Calculated properties

compound, space group, case, theory, remark, result
wurtzite gallium nitride, -, "Li incorporated on the Ga sublattice complexed with Si incorporated on the Ga sublattice, charge -1, Cs symmetry, local vibrational mode: the 3rd highest of 5 found about its light atoms", DFT (r2SCAN), further local modes may be missing; may lie within the host's longitudinal optical band, harmonic vibrational frequency 759 cm^-1; harmonic LVM frequency ω with ³⁰Si instead of ²⁸Si as the defect Si atom 755 cm^-1
"SiO2(101) (α-cristobalite, 4.9 single silanols/nm²)", -, "band of the antisymmetric deformation of CH3 bonded to Si (4 modes per cell) at the reacting site after the step O-H* + SiMe2(NMe2)2 → O-SiMe2(NMe2)* + HNMe2, computational cell 1.6 nm² in area", rev-vdW-DF2, such values missed their lab check in r2SCAN+rVV10; the product may have lower forms, intensity-weighted centroid of the harmonic frequencies 1406 cm^-1
hydroxylated (-111)-oriented monoclinic HfO2 surface with 2.3 × 10¹⁴ terminal and 2.3 × 10¹⁴ bridging OH per cm², -, "band of the O-H stretch of OH bonded to Hf (one mode per cell) at the reacting site before the step O-H* + MoO2Cl2 → O-MoO2Cl* + HCl, computational cell 1.3 nm² in area", r²SCAN+rVV10, such values missed their lab check in r2SCAN+rVV10, harmonic frequency 3809 cm^-1; anharmonic frequency (Morse estimate) 3623 cm^-1; vibrational wavenumber in the harmonic approximation with hydrogen exchanged for deuterium 2772 cm^-1
"Si(111), with one OH on each top Si atom", -, "band of the Si-O stretch of OH bonded to Si (mixed with the motion of the slab's own bonds; one mode per cell), 1.2 nm² cell", r²SCAN+rVV10, an idealized termination, harmonic frequency 858 cm^-1; vibrational wavenumber in the harmonic approximation with hydrogen exchanged for deuterium 855 cm^-1
monoclinic ZrO2, P21/c, "interstitial H next to interstitial H, charge 0, C1 symmetry, local vibrational mode: the 2nd highest of 4, a rattling of H2 mixed with its rotation, which is far from harmonic", HSE06 at r²SCAN's lattice, -, harmonic vibrational frequency 1237 cm^-1
hydrogen-terminated germanium (100)-(2×1) with one hydrogen atom at each end of every dimer, -, "band of the bend of GeH bonded to three Ge (8 modes per cell) at the reacting site after the step Ge-H* + Hf(NEtMe)4 → Ge-Hf(NEtMe)3* + HNEtMe, computational cell 1.3 nm² in area", r²SCAN+rVV10, the product may have lower forms, intensity-weighted centroid of the harmonic frequencies 561 cm^-1; vibrational wavenumber in the harmonic approximation with hydrogen exchanged for deuterium 400 cm^-1
(3 OH + H2O)/AlN(0001) with one adsorbate atop every surface Al, -, "band of the O-H stretch of hydrogen-bonded OH bonded to Al (one mode per cell), computational cell 1.0 nm² in area", r²SCAN+rVV10, the slab has an unscreened polarization field; noisy force constants, harmonic frequency 3669 cm^-1; vibrational wavenumber in the harmonic approximation with hydrogen exchanged for deuterium 2670 cm^-1
molybdenite (molybdenum disulfide), P6_3/mmc, "C incorporated on the S sublattice complexed with a S-site vacancy, 2H polytype, at the measured lattice, charge -2, C3v symmetry, local vibrational mode: the 2nd highest of 2", DFT (r2SCAN), -, harmonic vibrational frequency 515 cm^-1; harmonic wavenumber ν̃ with the defect's carbon-12 atom replaced by carbon-13 501 cm^-1
gaseous BHCl2⁺, -, "doublet, cation of: dichloroborane", ωB97X-D3(BJ), -, "vibrational wavenumber in the harmonic approximation (mode 1 out of 6, lowest first) 109 cm^-1; vibrational wavenumber in the harmonic approximation (mode 2 out of 6, lowest first) 296 cm^-1; vibrational wavenumber in the harmonic approximation (mode 3 out of 6, lowest first) 478 cm^-1; vibrational wavenumber in the harmonic approximation (mode 4 out of 6, lowest first) 616 cm^-1; vibrational wavenumber in the harmonic approximation (mode 5 out of 6, lowest first) 1192 cm^-1; vibrational wavenumber in the harmonic approximation (mode 6 out of 6, lowest first) 1726 cm^-1"
gaseous Re(NH2)⁺, -, "sextet, cation of: amidorhenium", ωB97X-D3(BJ), -, "vibrational wavenumber in the harmonic approximation (mode 1 out of 6, lowest first) 276 cm^-1; vibrational wavenumber in the harmonic approximation (mode 2 out of 6, lowest first) 712 cm^-1; vibrational wavenumber in the harmonic approximation (mode 3 out of 6, lowest first) 765 cm^-1; vibrational wavenumber in the harmonic approximation (mode 4 out of 6, lowest first) 1553 cm^-1; vibrational wavenumber in the harmonic approximation (mode 5 out of 6, lowest first) 3534 cm^-1; vibrational wavenumber in the harmonic approximation (mode 6 out of 6, lowest first) 3637 cm^-1"
gaseous Ag(N2), -, name: (dinitrogen)silver, ωB97X-D3(BJ), -, "vibrational wavenumber in the harmonic approximation (mode 1 out of 3, lowest first) 34 cm^-1; vibrational wavenumber in the harmonic approximation (mode 2 out of 3, lowest first) 67 cm^-1; vibrational wavenumber in the harmonic approximation (mode 3 out of 3, lowest first) 2491 cm^-1"
gaseous CuI2⁻, -, "singlet, anion of: copper diiodide", ωB97X-D3(BJ), -, "vibrational wavenumber in the harmonic approximation (mode 1 out of 4, lowest first) 68 cm^-1; vibrational wavenumber in the harmonic approximation (mode 2 out of 4, lowest first) 71 cm^-1; vibrational wavenumber in the harmonic approximation (mode 3 out of 4, lowest first) 137 cm^-1; vibrational wavenumber in the harmonic approximation (mode 4 out of 4, lowest first) 291 cm^-1"
zinc blende aluminum arsenide, F-43m, "As-site vacancy complexed with a H interstitial, charge -2, Cs symmetry, local vibrational mode: the highest of 4, mainly a stretch of Al-H", HSE06 at r²SCAN's lattice, "rough, as the stretch pulls hard on its neighbours", harmonic frequency calculated in the 64-atom host supercell with one k-point 1853 cm^-1
otherwise hydrogen-terminated 4H-SiC(11-20) surface, -, "band of the bend of SiH bonded to three C (6 modes per cell) at the reacting site before the step SiH4(g) → SiH3* + H* (at two bonded surface atoms (bare Si and bare C)), computational cell 1.1 nm² in area", rev-vdW-DF2, "less sure, as it couples to atoms that were held", intensity-weighted centroid of the harmonic frequencies 771 cm^-1
"amorphous Si2N2O with 1.7 NH2, 3.4 OH and 3.4 NH per nm²", -, "band of the antisymmetric N-H stretch of NH2 bonded to Si (2 modes per cell), 1.2 nm² cell", r²SCAN+rVV10, "such values missed their lab check in r2SCAN+rVV10; one small patch, and a learned potential made the glass", intensity-weighted centroid of the harmonic frequencies 3602 cm^-1; anharmonic frequency (Morse estimate) 3445 cm^-1; vibrational wavenumber in the harmonic approximation with hydrogen exchanged for deuterium 2655 cm^-1
gaseous WOF2, -, name: difluorooxotungsten, ωB97X-D3(BJ), -, "vibrational wavenumber in the harmonic approximation (mode 1 out of 6, lowest first) 135 cm^-1; vibrational wavenumber in the harmonic approximation (mode 2 out of 6, lowest first) 176 cm^-1; vibrational wavenumber in the harmonic approximation (mode 3 out of 6, lowest first) 274 cm^-1; vibrational wavenumber in the harmonic approximation (mode 4 out of 6, lowest first) 710 cm^-1; vibrational wavenumber in the harmonic approximation (mode 5 out of 6, lowest first) 730 cm^-1; vibrational wavenumber in the harmonic approximation (mode 6 out of 6, lowest first) 1111 cm^-1"
alpha-alumina, -, "C incorporated on the O sublattice complexed with C incorporated on the O sublattice, charge -2, C1 symmetry, local vibrational mode: the 2nd highest of 2 found about its light atoms, shared by the defect's C and C", RPBE at r²SCAN's lattice, "its lab check passed, but had no case like this", harmonic vibrational frequency 964 cm^-1
H-terminated Si0.5Ge0.5(100)-(2×1) (one H per dimer atom), -, "band of the Si-H stretch of SiH bonded to Ge and two Si (mixed with the Si-H stretch of SiH bonded to two Ge and Si; one mode per cell), computational cell 1.2 nm² in area", r²SCAN+rVV10, one random arrangement of the alloy, harmonic frequency 2157 cm^-1; anharmonic frequency (Morse estimate) 2076 cm^-1; vibrational wavenumber in the harmonic approximation with hydrogen exchanged for deuterium 1552 cm^-1
gaseous AuCl(CO)⁻, -, "doublet, anion of: carbonylchlorogold", ωB97X-D3(BJ), -, "vibrational wavenumber in the harmonic approximation (mode 1 out of 6, lowest first) 80 cm^-1; vibrational wavenumber in the harmonic approximation (mode 2 out of 6, lowest first) 103 cm^-1; vibrational wavenumber in the harmonic approximation (mode 3 out of 6, lowest first) 293 cm^-1; vibrational wavenumber in the harmonic approximation (mode 4 out of 6, lowest first) 307 cm^-1; vibrational wavenumber in the harmonic approximation (mode 5 out of 6, lowest first) 475 cm^-1; vibrational wavenumber in the harmonic approximation (mode 6 out of 6, lowest first) 1845 cm^-1"
clean Ru(0001), -, "loss peak (mostly the antisymmetric C-H stretch of CH3 bonded to Si) in the infrared difference spectrum (after less before, reacting groups only, field normal to the surface, 20 cm-1 line width) of the step Cl* + SiMe3* → SiMe3Cl (earlier: SiMe3Cl dissociates at its bond to Cl), computational cell 1.0 nm² in area", r²SCAN+rVV10, such values missed their lab check in r2SCAN+rVV10; the product may have lower forms, harmonic frequency 3084 cm^-1
gaseous BHCl⁻, -, "singlet, anion of: chlorohydridoboron", ωB97X-D3(BJ), -, "vibrational wavenumber in the harmonic approximation (mode 1 out of 3, lowest first) 508 cm^-1; vibrational wavenumber in the harmonic approximation (mode 2 out of 3, lowest first) 1009 cm^-1; vibrational wavenumber in the harmonic approximation (mode 3 out of 3, lowest first) 2238 cm^-1"
β-Si3N4(0001) functionalized with NH2 at 6.0/nm² and NH at 6.0/nm², -, "band of the N-N stretch of NH2 bonded to N (mixed with the skeletal bend at Mo bonded to four F and two N; one mode per cell) at the reacting site after the step N-MoF5* + N2H4 → N-MoF4(NHNH2)* + HF (earlier: MoF6 binds at N-H and loses F as HF; one surface proton had also moved), computational cell 1.5 nm² in area", r²SCAN+rVV10, such values missed their lab check in r2SCAN+rVV10; the product may have lower forms, harmonic frequency 1207 cm^-1